monoclinic ZrO2 in P21/c, C on O's site next to Ta on Zr's site, charge 0, spin 1/2, on the O site with 4 Zr at a mean 2.21 Å, about C1 symmetry, nucleus: Zr with 6 O at 2.04 to 2.31 Å and 1 C at 2.25 Å, 2.25 Å from the atom with the most spin; r2SCAN on HSE06 geometries (remark: not checked against measurements; this charge is never the stable one); e²qQ/h (⁹¹Zr): -25.0 MHz
ordered Hf<sub>0.5</sub>Zr<sub>0.5</sub>O<sub>2</sub> in Pc, Sc–H defect pair (Sc<sub>Hf</sub>–H<sub>i</sub>), polar orthorhombic phase, Hf and Zr in alternate (001) planes, charge -1, spin 1/2, about C1 symmetry, nucleus: Zr with 7 O at 2.04 to 2.29 Å, 3.55 Å from the atom with the most spin; HSE06 (remark: not checked against measurements; this charge is never the stable one); e²qQ/h (⁹¹Zr): 20.7 MHz; nuclear quadrupole coupling asymmetry η: 0.71